At the r²SCAN + T-matrix and Boltzmann transport level, an Ag substitutional on In in ZnInGaO4 in No. 160 (1 × 10²⁰ neutral defects per cm³, each with 2 unpaired electrons, ordered configuration, averaged over crystal directions) (remark: this method missed its lab check; leaves out scattering by the defect's spin or reorientation; the change in the bonds probably reaches beyond the atoms calculated; the real, disordered material conducts heat much less well) shows a κL (300 K, boundary MFP 20 nm) of 5.55 W/(m K), a κL (300 K, boundary MFP 100 nm) of 9.82 W/(m K) and a κL (300 K, boundary MFP 1000 nm) of 16.4 W/(m K). According to HSE06 (partly with r²SCAN force constants) + T-matrix and Boltzmann transport, a Mn substitutional on Ga in α-Ga2O3 in No. 167 (charge state +1, 3 unpaired electrons, free-carrier scattering neglected, defect concentration 1 × 10²⁰ cm⁻³) (remark: the same calculation in r2SCAN missed its lab check on dopants that give free carriers; the defect's scattering is probably a little low; leaves out scattering by the defect's spin or reorientation) has a κ_lat perpendicular to c at 300 K of 13.7 W/(m K) and a lattice thermal conductivity along the c axis at 300 K of 15.1 W/(m K). According to PBEsol (partly with r²SCAN force constants) + T-matrix and Boltzmann transport, Sr on Zn's site in wurtzite ZnO in P63mc (neutral, 1e20 defects/cm³, averaged over directions) (remark: the same calculation in r2SCAN missed its lab check) has a κL (300 K, boundary MFP 20 nm) of 8.80 W/(m K), a κL (300 K, boundary MFP 100 nm) of 15.2 W/(m K) and a κL (300 K, boundary MFP 1000 nm) of 21.9 W/(m K). At the HSE06 (partly with r²SCAN force constants) + T-matrix and Boltzmann transport level, Ti on Al's site in wurtzite AlN in P63mc (charge -1, 2 unpaired electrons, no free-carrier scattering, 1e20 defects/cm³) (remark: the same calculation in r2SCAN missed its lab check on dopants that give free carriers; the defect's scattering is probably a little low; leaves out scattering by the defect's spin or reorientation) shows a κ_lat perpendicular to c at 300 K of 155 W/(m K) and a lattice thermal conductivity along the c axis at 300 K of 148 W/(m K). At the r²SCAN + T-matrix and Boltzmann transport level, a Mo substitutional on B in cubic BAs in No. 216 (uncharged, spin magnetic moment 1 μB) (remark: this method missed its lab check; leaves out scattering by the defect's spin or reorientation; rough, as its electronic state depends on the k-points) shows a kL (300 K, defect conc. 1e17 cm⁻³) of 1410 W/(m K), a 300 K lattice thermal conductivity at a defect density of 1E18 cm-3 of 1150 W/(m K), a lattice heat conductivity for 1 × 10¹⁹ defects per cubic centimeter at 300 K of 479 W/(m K), a lattice thermal conductivity (LTC) with 1 × 10^20 defects/cm^3 at T = 300 K of 122 W/(m K) and a kL (300 K, defect conc. 1e21 cm⁻³) of 37.8 W/(m K). According to HSE06 (partly with r²SCAN force constants) + T-matrix and Boltzmann transport, an Y substitutional on In in cubic In2O3 (1 × 10²⁰ cm⁻³ defects in the +2 charge state on C2 indium sites, excluding phonon scattering by free carriers) (remark: the same calculation in r2SCAN missed its lab check on dopants that give free carriers; the defect's scattering is probably a little low) has a κL (300 K, defect IFC perturbation only) of 11.0 W/(m K). According to PBEsol (partly with r²SCAN force constants) + T-matrix and Boltzmann transport, a vacancy on Sb's site in AlSb (q = +1, defect density 1×10²⁰ cm⁻³, without phonon-carrier scattering) (remark: the same calculation in r2SCAN missed its lab check on dopants that give free carriers; the defect's scattering is probably a little low; a lower structure may have been missed; this charge state may not be the stable one; rough, as an atom is too loosely held to be harmonic) has a κL (300 K, boundary MFP 20 nm) of 2.69 W/(m K), a κL (300 K, boundary MFP 100 nm) of 4.09 W/(m K) and a κL (300 K, boundary MFP 1000 nm) of 6.11 W/(m K). According to PBEsol (partly with r²SCAN force constants) + T-matrix and Boltzmann transport, a H substitutional on O in corundum (Al2O3) (q = -2, S = 1/2, H displaced into an interstitial-vacancy-like configuration, defect density 1e20 cm⁻³, without electron-phonon scattering, isotropic average) (remark: the same calculation in r2SCAN missed its lab check on dopants that give free carriers; leaves out scattering by the defect's spin or reorientation) has a LTC at 300 K with the defect modelled solely by its mass difference ΔM of 36.1 W/(m K).